Calculated properties

formula; space group; method; remark; energy of mixing from TiZrBi and TiZrSb in the I4/mmm structure [meV/atom]
BiSbTi₂Zr₂; #63; DFT-LDA; doubtful: it includes the strain energy of another functional's geometry; 3.602